| Compound | Symmetry | System | Method | Result | expt. |
|---|---|---|---|---|---|
| BeCu2SiSe4 | Amm2 | - | r²SCAN | atomic volume 19.8 Å3/atom | - |
| (001) Ag2 Ge1 K2 S4 surface | #70 | 20.7 Å film | HSE12s | calculated band gap 3.10 eV | - |
| Al1 As1 C2 Mn4 | #187 | - | PBEsol | bulk modulus B 202 GPa | - |
| Rh7In3 | C2/m | - | vdW-DF-cx | electronic DOS in a window of about ±0.2 eV centered on the Fermi energy 1.138 states/eV per atom | - |
| (010) Al1 Cu1 Ni1 surface | #63 | 5.9 Å film | PBEsol | WF 4.64 eV | - |
| Ti4MoWP4 | P4/m | - | PBEsol | bulk modulus B 195 GPa | - |
| TaCoSi | Pnma | neutral Co-on-Si antisite, 24-atom cell, from the pure elements | r2SCAN+rVV10 | formation energy E_f 2.64 eV | - |
| As1 Be2 P1 Sr1 | #107 | - | SevenNet-l3i5 (machine-learned potential) | G_VRH 22.79 GPa; Young's modulus (Voigt–Reuss–Hill average) 60.60 GPa; stiffness matrix element C11 126.5 GPa; stiffness matrix element C12 20.61 GPa; stiffness matrix element C13 40.73 GPa; stiffness matrix element C33 80.25 GPa | - |
| In1 Pt1 Rh1 Sc1 | #119 | - | r²SCAN | electronic DOS in a window of about ±0.2 eV centered on the Fermi energy 0.275 states/eV per atom; avg. Fermi velocity vF 7.373 10⁵ m/s | - |
| Hf2 Se6 Ta1 | #12 | 2D sheet, 2 layers | r2SCAN-L | electronic DOS in a window of about ±0.2 eV centered on the Fermi energy 0.333 states/eV per atom | - |
| (001) O2 Sn1 surface | #227 | 6.7 Å film | HSE06@PBE | electron affinity (EA) 4.84 eV | O2 Sn1 (P42/mnm): electron affinity 4.8 eV |
| (100) Hg2 Mg1 Te3 surface | #36 | 20.6 Å film | PBEsol | electron affinity (EA) 4.43 eV | - |